| formula | symmetry | theory | specific heat cv at 298 K [J g⁻¹ K⁻¹] |
|---|---|---|---|
| YAgOTe | P4/nmm, #129 | DFT-r2SCAN | 0.267 |